First-principles data

## a-SiO2 (4.1 OH/nm²), WF6 adsorbed on a full inhibitor layer of bis(dimethylamino)dimethylsilane (bound by SiMe2(NMe2)2 + H* → SiC4H12N* + C2H7N; 2.1 per nm²), simulation cell cross-section 1.45 nm²
r2SCAN+rVV10 results
remark: one patch of a glass that a learned potential made; the slab has a lower form
shortest fluorine–silicon distance, from the molecule to the surface: 3.15 Å
precursor W height above the top non-hydrogen atom of the undisturbed layer: 0.1 Å
q_Bader of the adsorbed molecule: -0.08 e